When Ir3RuTe8 (#148) is calculated with SevenNet-0 (machine-learned potential), the compression modulus is 122 GPa.
We ran EAM (force field) on Co6PdNi (#25) and found that its compression modulus is 180 GPa.
We ran PET-OMAD-S (machine-learned potential) on CaSn2Bi2 (#166) and found that its compression modulus is 37 GPa.
When V3Co2Pt (#123) (at the lattice parameters of V3Rh2Pt) is calculated with DFT-PBEsol, the compression modulus is 161 GPa.
We ran hybrid DFT (HSE06) on IrCo (#221) (at the lattice parameters of IrAl) and found that its compression modulus is 259 GPa.
When Hf2TaNbS8 (#156) is calculated with rVV10, the compression modulus is 43 GPa.
When La2Co2Ga (#166) is calculated with MACE-MPA-0 (machine-learned potential), the compression modulus is 54 GPa.
When AlSI (#11) is calculated with r2SCAN+D3(BJ), the compression modulus is 15 GPa.
When ZnAlNSe (#160) is calculated with optPBE-vdW, the compression modulus is 99 GPa.
We ran DFT-PBEsol on MgTiAg4 (#65) and found that its compression modulus is 111 GPa.
We ran DFT (r2SCAN) on Ca2CdTe3 (#71) (at the lattice parameters of Ca2MgTe3) and found that its compression modulus is 48 GPa.
We ran PET-MAD-S 1.6 (machine-learned potential) on Ti10Zn8GaGe (#139) and found that its compression modulus is 109 GPa.
When Ca3PBrCl2 (P4/mmm) is calculated with DFT-PBEsol, the compression modulus is 43 GPa.
We ran PET-OMAD-S (machine-learned potential) on Zn5S2SeTe2 (#8) and found that its compression modulus is 60 GPa.
When Y2Pd2In (#127) (at the lattice parameters of Np2Pd2In) is calculated with DFT (r2SCAN), the compression modulus is 74 GPa.
We ran rVV10 on Ti2Br5F (#38) and found that its compression modulus is 16 GPa.